First-principles data

Sm2O2Te (I4/mmm); r2SCAN; mean longitudinal polar phonon 33 meV
trigonal BiSiTe₃ (P3̄1m); r²SCAN+rVV10 and r²SCAN; mean longitudinal polar phonon 15 meV
rhombohedral ordered ZnSe₀.₅S₀.₅ (R3m); r2SCAN; mean longitudinal polar phonon 36 meV
orthorhombic TiSn₃O₈ (Immm); r2SCAN; mean longitudinal polar phonon 77 meV
orthorhombic BaSr₂O₃ (Immm); r2SCAN; mean longitudinal polar phonon 52 meV
monoclinic BaAgScTe₃ (P2₁/m); r²SCAN+rVV10 and r²SCAN; mean longitudinal polar phonon 21 meV
cubic CoSbS (P2₁3); r2SCAN; mean longitudinal polar phonon 32 meV
tetragonal Cu₂MgO₄ (I4₁/a); r2SCAN; mean longitudinal polar phonon 40 meV